DFT results

According to optB88-vdW, a V_Hf⁰ center in HfReSi (P31m) (27-atom cell) has a DOS near EF (about ±0.4 eV) of 0.525 states/eV per atom.

According to PBE+D3(BJ), Ta2ZnS4 (P-3m1) (remark: doubtful) has a DOS near EF (about ±0.4 eV) of 0.176 states/eV per atom.

According to DFT-PBE, a V_Hf⁰ center (site 1 of 2) in Hf3Ti2N5 (R-3m) (40-atom cell) has a DOS near EF (about ±0.4 eV) of 0.346 states/eV per atom.

According to DFT-PBEsol, a Nb_Ta center in TiTaGe2Si2 (C2) (1 in 6) has a DOS near EF (about ±0.4 eV) of 0.308 states/eV per atom.

According to BLYP, LiNb2O5 (P2/m) has a DOS near EF (about ±0.4 eV) of 0.191 states/eV per atom.

According to WC, WAu3 (Fm-3m) (remark: doubtful) has a DOS near EF (about ±0.4 eV) of 0.872 states/eV per atom.

According to DFT-r2SCAN, PaSO (F-43m) has a DOS near EF (about ±0.4 eV) of 1.321 states/eV per atom and a highest zone-center phonon frequency of the computed cell of 372.9 1/cm.

According to DFT (LDA), Ti2Rh (I4/mcm) has a DOS near EF (about ±0.4 eV) of 1.506 states/eV per atom.

At the WC level, a two-dimensional (2D) nanosheet of NbSnS4 (remark: doubtful) shows a DOS near EF (about ±0.4 eV) of 0.347 states/eV per atom.

According to LAK, Si3C (P-4m2) (under +1.2% of biaxial strain in the (001) plane) has a DOS near EF (about ±0.4 eV) of 0.077 states/eV per atom.

At the DFT-PBE level, a neutral Sn vacancy in Li4Cd2PbSn (R-3m) (32-atom cell) shows a DOS near EF (about ±0.4 eV) of 0.316 states/eV per atom.

At the rev-vdW-DF2 level, TaC (tantalum carbide) (Immm) shows a DOS near EF (about ±0.4 eV) of 0.310 states/eV per atom.

According to PBE+D3, a Sb_Mg⁰ center (10-fold site) in Mg4AlSb (R-3m) (24-atom cell) (remark: doubtful) has a DOS near EF (about ±0.4 eV) of 0.259 states/eV per atom.

According to DFT-PBEsol, a V_Fe⁰ center in daubréelite (iron chromium sulfide) (28-atom cell) has a DOS near EF (about ±0.4 eV) of 0.488 states/eV per atom, a spin polarisation in the vicinity of the Fermi level of 77.99 %, a net spin magnetisation per cell of 10.21 μ_B and a maximum spin magnetic moment on a single atom of 2.833 μ_B.

At the DFT-PBEsol level, a Hf_Ti center in TiW (Cmmm) (25% Hf) shows a DOS near EF (about ±0.4 eV) of 1.172 states/eV per atom.

According to DFT-PBE, a Cu_Zn⁰ center in Be4CuZn (F-43m) (48-atom cell) (remark: doubtful) has a DOS near EF (about ±0.4 eV) of 0.151 states/eV per atom.